According to ωB97X-D3(BJ), an intermediate of the gas-phase ligand exchange Ru(acac)2(CO)2 + Al(CH3)2Cl → Ru(acac)Cl(CO)2 + Al(acac)(CH3)2 (singlet, with both the old and the new bonds; acac: acetylacetonate) has a Ru-O internuclear distance for the bond broken in going from reactants to products of 2.10 Å, a Mayer bond index of the Ru-O bond that the reaction cleaves of 0.26, an Al-Cl internuclear distance for the bond broken in going from reactants to products of 2.33 Å, a Mayer bond index of the Al-Cl bond that the reaction cleaves of 0.58, a distance between the Ru and Cl atoms that become bonded in the reaction of 2.39 Å and a bond order (Mayer) of the Ru–Cl bond formed on going from reactants to products of 0.73.